Calculated properties

Calculations on the surface reaction of adsorbed MoF5 with adsorbed H, giving adsorbed MoF4 and HF, on Si-terminated tetragonal MoSi2(112) carrying 7.3 pre-adsorbed H per nm² (in-plane cell area 1.24 nm²) with harmonic transition-state theory on optB88-vdW//rev-vdW-DF2 (remark: the same calculation in rev-vdW-DF2 missed its lab check on clean surfaces' barriers; the surface itself rearranges; the layer rearranges into a higher form than its reference, and a lower one may exist; the path may rise further; only an estimate, as no saddle converged; may be too fast, as any rise to the separated fragments isn't counted; further bonds break past the saddle) yield a log10(k_f/s⁻¹) at 200 °C, per site at unit coverages of -6.0, a log10(k_f/s⁻¹) at 300 °C, per site at unit coverages of -2.6 and a log10(k_f/s⁻¹) at 400 °C, per site at unit coverages of -0.2.
With r²SCAN+rVV10, we obtain for a PbTiO3(001) thin-film capacitor (polar tetragonal P4mm phase) with Ru-terminated RuAl(001) electrodes at zero bias (short circuit) (16 cation planes thick, ending in TiO2 below and PbO above, CsCl-type RuAl strained to fit the film, abrupt single-domain model, polarized toward the top interface, at the interface that the polarization points away from) (remark: not checked against measurements; the electrode is strained by up to 8.0%) a vertical distance between the outermost film cations and the electrode's surface plane of 2.36 angstrom, a first-layer buckling of the electrode of 0.00 angstrom, a Q_Bader/A of the electrode's nearer half of 3.17 e/nm², a mean O Bader charge (outermost O sites of the film) of -1.14 e and a maximum height of the film's O atoms above its outermost cation plane of 0.34 angstrom.
Calculations on TiH3Br + H2 → TiH4 + HBr (gas-phase protonolysis) with ωB97M-V//ωB97X-D3(BJ) (remark: this method missed its lab check on transition metals' reaction enthalpies) yield a reaction enthalpy ΔH_r (298 K) of 193.2 kJ/mol, a Gibbs free energy of reaction at 100 °C and 1 bar of 190.0 kJ/mol, a Gibbs free energy of reaction at 200 °C and 1 bar of 189.5 kJ/mol, a Gibbs free energy of reaction at 300 °C and 1 bar of 189.1 kJ/mol and a Gibbs free energy of reaction at 400 °C and 1 bar of 188.8 kJ/mol.
Calculations on hydrogen interstitial defect in a-In-Al-O, In/Al = 2/1 (charge +1, H bonded to an O whose In neighbours lie at 2.14, 2.28, 2.35 Å, next O at 1.79 Å from the H) with DFT-r2SCAN (remark: a learned potential made the glass; this method's wavenumbers just missed their lab check) yield an ω(O-H), harmonic stretch of 3338 1/cm, an O-H bond length of 0.984 angstrom and a net Bader charge of H of 0.61 e.
With RPBE ΔSCF on r²SCAN+rVV10 geometries, we obtain for a surface Ta atom (bonded to 5 N, and to O of the adsorbate; 0.6 Å below the adsorbate-free surface's top heavy atom; one of 4 alike) beside intact adsorbed dicobalt hexacarbonyl tert-butylacetylene on clean cubic TaN(100) in a distorted geometry (adsorbed at a surface density of 0.65 × 10¹⁴ per cm²) (remark: its lab check passed, but had no case like this; the thin slab distorts; the surface is metastable, as it has a lower form; a lower magnetic state wasn't used; partly dissociated, with a bond stretched by over 18%; the slab is probably too thin, so it may be 0.4 eV off) a Ta 4f7/2 core-level shift with respect to the substrate line of 0.00 eV.
Calculations on gaseous CHFClI (name: chlorofluoroiodomethane) with G0W0@ωB97X-D3(BJ)//ωB97X-D3(BJ) yield an electron binding energy of occupied level 1, numbered downward from the highest with degenerate levels taken together of 10.3 eV, an electron binding energy of occupied level 2, numbered downward from the highest with degenerate levels taken together of 11.7 eV, an electron binding energy of occupied level 3, numbered downward from the highest with degenerate levels taken together of 12.6 eV, an electron binding energy of occupied level 4, numbered downward from the highest with degenerate levels taken together of 13.6 eV, an electron binding energy of occupied level 5, numbered downward from the highest with degenerate levels taken together of 14.5 eV and an electron binding energy of occupied level 6, numbered downward from the highest with degenerate levels taken together of 17.1 eV.
Calculations on the band of the antisymmetric deformation of CH3 bonded to Mo and Si (mixed with the umbrella of CH3 bonded to N; the higher in wavenumber of 2 such; 2 modes per cell) at the reacting site after the step SiMe3(NMe2) → SiMe3* + NMe2* on adsorbate-free Mo(110) (in-plane cell area of 1.1 nm²) with DFT-PBEsol (remark: such values missed their lab check in r2SCAN+rVV10; the product may have lower forms) yield an intensity-weighted band center in the harmonic approximation of 1405 1/cm.
With binary-encounter-Bethe (BEB) theory on G0W0 levels//ωB97X-D3(BJ), we obtain for gaseous AlH2(hmds) (name: (bis(trimethylsilyl)amido)dihydridoaluminium) (remark: this method missed its lab check) a maximum total electron ionization cross section σ_max of 32.1 Å².
Calculations on the reaction cyclo[CH(SiCl2)CHCHCHCH]* → cyclo[CH(SiCl)CHCHCHCH]* + Cl* on Si-terminated C49-TiSi2(021) (axes a < c < b) with optB88-vdW//rev-vdW-DF2 (remark: not checked against measurements) yield a surface reaction energy ΔE, each adsorbate in its own cell of -0.58 eV.
With TASK, we obtain for H_i near the Al2SiO5/GaN(0001) interface (1.8 Å into amorphous Al2SiO5 from interface 1, Ga face (0001) of GaN against Al2SiO5, bonded to 1 O at charge +1 and to 1 Si at charge -1) (remark: one site in one model; includes a wider rearrangement of the stack; the H stays a proton, with its electrons on the stack's own atoms; not converged with the cell's size; its depth differs with its charge; the same calculation in HSE06 missed its lab check) an effective U for charge state 0 of -3.58 eV.
With DFT-r2SCAN, we obtain for an O atom (neighbours Ga at 1.86 Å (which has 4 O), In at 2.14 Å (5 O), In at 2.17 Å (5 O); 2.06 Å from the defect) at an O vacancy (charge +2; the missing O was bonded to 3 In; nearest metals In at 2.0 Å, In at 2.3 Å, In at 2.4 Å, Ga at 3.1 Å and Ga at 3.4 Å) in amorphous In-Ga-Zn oxide (In:Ga:Zn = 3:2:1) (remark: not checked against measurements; a learned potential made the glass; without the cell's charged background, about 0.2 eV higher per unit of positive charge; with the core hole its sign may differ) an initial-state oxygen 1s core-electron binding energy minus its mean value in the film without defects of 0.87 eV and an initial-state ΔBE(O 1s) vs. the same atom without the defect of 0.85 eV.
Calculations on an O atom (bonded to 3 Ga; 2.81 Å from the defect) at an O vacancy with one H 3.0 Å away (charge -1; as H on metal; the missing O was bonded to 3 Ga; the metals nearest to the vacant site are Ga at 1.0 Å, Ga at 1.8 Å, Ga at 2.5 Å, Ga at 3.0 Å and Ga at 3.2 Å) in amorphous Ga2O3 with DFT-r2SCAN (remark: such values missed their lab check; a learned potential made the glass; metals trap two of the electrons; includes a lasting rearrangement of the glass) yield an oxygen-17 quadrupolar coupling C_Q of 7.06 MHz and an EFG asymmetry parameter η of 0.49.